YPt2Al2 in P4/nmm
functional: r²SCAN
ρλ figure of merit along the worst transport axis: 34.4 ×10⁻¹⁶ Ω m²